| Crystal | Space group | Case | Method | Result |
|---|---|---|---|---|
| La2Au3Al4Ge | P-4m2 | -2% uniaxial strain along [100] | r2SCAN-L | near-Fermi-level density of states (DOS, window half-width ≈ 0.2 eV) 0.383 states/eV per atom |
| AuCuBrI | P3m1 | - | r²SCAN | formation enthalpy -0.17 eV/atom |